Computed values

| Formula | Space group | Method | Average electron effective mass [m_e] |
|---|---|---|---|
| Ag8SF6 | R-3 | r2SCAN | 0.36 |